r²SCAN predicts that germanium at the silicon position (next to 3 Ni and 6 Pd) in NiPdSi (P$\bar{6}$2m) (16.7% Ge) has a lattice constant a of 6.112 Å, a unit-cell edge length c of 3.510 Å, a ⟨d⟩ from the doped site to its 9 NNs of 2.531 Å and a ΔV$_{atom}$/V$_{atom}$ of 1.243 %.

GGA-PBEsol gives the (11$\bar{2}$0) face of SnCdP$_2$ (P3m1) (6.2 Å film) a theoretical bandgap of 0.15 eV. As measured, bulk SnCdP2 (I-42d) has a band gap of 1.23 eV (77 K, direct, A transition, photoluminescence).

DFT-LDA gives the (001) face of rock salt SrS (Fm$\bar{3}$m) (14.8 Å film) a mean nearest-neighbor separation of 2.931 Å, a height difference between the highest and lowest nuclei in the film of 11.82 Å and a shortest interatomic distance d$_{min}$ of 2.904 Å.

GGA-PBEsol predicts that ZrTa2Mo3C6 (P2/m) has a theoretical bandgap of 0.00 eV.

GGA-PBE gives Cd substituting for In in wurtzite InP (P63mc) (1 in 18) (remark: doubtful) an energy of substitution of 0.88 eV.

GGA-PBEsol predicts that the (110) face of NaCl-type KH (4.0 Å film) has a valence band maximum below the vacuum level of 3.49 eV.

r²SCAN gives cadmium at the bismuth position in Bi$_2$YO$_4$Cl (P4/mmm) (25% Cd) a maximum local spin moment of 0.163 μ_B.

WC gives ZnMg$_3$S$_2$Se$_2$ (Fmm2) (remark: doubtful: it includes the strain energy of another functional's geometry) a formation energy referenced to the P$\bar{4}$m2 phases of Zn$_2$SSe and Mg$_2$SSe of 9.559 meV atom⁻¹.

HSE gives the (11-20) surface of In2AlSbAs2 (P3m1) (4.4 Å film) a valence band maximum below the vacuum level of 5.60 eV.

GGA-PBEsol predicts that the (110) face of fluorite SrF$_2$ (Fm$\bar{3}$m) (8.0 Å film) has a valence band maximum below the vacuum level of 6.55 eV. Experiment gives SrF2 (Fm-3m) an ionisation energy of 10.96 eV (printed as work function, Fermi energy plus half the gap).

GGA-PBE gives the (100) face of NbMnO$_4$ (I$\bar{4}$m2) (5.9 Å film) (remark: doubtful) a maximum local spin moment of 3.272 μ_B.

r2SCAN+rVV10 gives beta-CdH$_2$O$_2$ a lattice constant a of 3.511 Å, a unit-cell edge length c of 4.551 Å, a ρ of 5.006 g/cm^3, a mean nearest-neighbor separation of 1.238 Å and an average layer-to-layer distance of 4.551 Å. Experimentally, it has a = 3.499 Å (brucite type) and a density of 4790 kg/m³ (trigonal, 288 K).